ordered Sn₀.₅Ge₀.₅Se (P2₁/c) was studied in rev-vdW-DF2, where its theoretical energy gap equals 0.63 eV.